{"formula": "BiOI", "case": "sheet, +3% uniaxial strain along a shortest lattice vector, other dimensions held", "xc": "LDA", "EA [eV]": 5.1}